First-principles data

r2SCAN + T-matrix and Boltzmann transport predicts that Na_Si in 3C-silicon carbide (F-43m, No. 216) (charge q = 0, 2S = 3, n_def = 1×10²⁰ cm⁻³) (remark: this method missed its lab check; leaves out scattering by the defect's spin or reorientation; may not be converged in the phonon mesh; the change in the bonds probably reaches beyond the atoms calculated) has a κ_ph at 300 K for a 20 nm phonon-boundary scattering length of 28.4 W m⁻¹ K⁻¹, a κ_ph at 300 K for a 100 nm phonon-boundary scattering length of 59.7 W m⁻¹ K⁻¹ and a κ_ph at 300 K for a 1000 nm phonon-boundary scattering length of 101 W m⁻¹ K⁻¹.
PBEsol (partly with r2SCAN force constants) + T-matrix and Boltzmann transport gives O_N in w-aluminum nitride (off-site O, q = -1, direction-averaged, carrier scattering not included) (remark: the same calculation in r2SCAN missed its lab check on dopants that give free carriers; the defect's scattering is probably a little low) a κ_L at 300 K with 1 × 10¹⁷ defects/cm³ of 311 W m⁻¹ K⁻¹, a κ_L at 300 K with 1 × 10¹⁸ defects/cm³ of 300 W m⁻¹ K⁻¹, a phonon contribution to the thermal conductivity at 300 K with 1 × 10¹⁹ defects per cm³ of 243 W m⁻¹ K⁻¹, a phononic thermal conductivity at 300 K with 1 × 10²⁰ defects per cubic centimeter of 112 W m⁻¹ K⁻¹ and a phonon thermal conductivity at 300 K and a defect density of 1 × 10²¹ cm⁻³ of 30.5 W m⁻¹ K⁻¹.
PBEsol (partly with r2SCAN force constants) + T-matrix and Boltzmann transport gives Mo_In in bixbyite indium oxide (Ia-3, No. 206) (In(C2) site, q = +3, without phonon-carrier scattering, n_def = 1e20 cm⁻³) (remark: the same calculation in r2SCAN missed its lab check on dopants that give free carriers; the defect's scattering is probably a little low) a κ_ph at 300 K for a 20 nm phonon-boundary scattering length of 3.04 W m⁻¹ K⁻¹, a κ_ph at 300 K for a 100 nm phonon-boundary scattering length of 4.83 W m⁻¹ K⁻¹ and a κ_ph at 300 K for a 1000 nm phonon-boundary scattering length of 8.07 W m⁻¹ K⁻¹.
HSE06 (partly with r2SCAN force constants) + T-matrix and Boltzmann transport predicts that B_i in cubic carbon (Fd-3m, No. 227) (defect charge -1, carrier-phonon scattering not included) (remark: the same calculation in r2SCAN missed its lab check on dopants that give free carriers; from a small supercell, whose images affect the defect strongly) has a κ_L at 300 K with 1 × 10¹⁷ defects/cm³ of 2600 W m⁻¹ K⁻¹, a κ_L at 300 K with 1 × 10¹⁸ defects/cm³ of 2490 W m⁻¹ K⁻¹, a phonon contribution to the thermal conductivity at 300 K with 1 × 10¹⁹ defects per cm³ of 1880 W m⁻¹ K⁻¹, a phononic thermal conductivity at 300 K with 1 × 10²⁰ defects per cubic centimeter of 907 W m⁻¹ K⁻¹ and a phonon thermal conductivity at 300 K and a defect density of 1 × 10²¹ cm⁻³ of 371 W m⁻¹ K⁻¹.
PBEsol (partly with r2SCAN force constants) + T-matrix and Boltzmann transport predicts that Zn_Ga in corundum-type gallium oxide (defect charge -1, conc. 1E20 cm-3, w/o free-carrier scattering, directional avg.) (remark: the same calculation in r2SCAN missed its lab check on dopants that give free carriers; the defect's scattering is probably a little low) has a κ_L (300 K, defect IFC perturbation only) of 14.8 W m⁻¹ K⁻¹.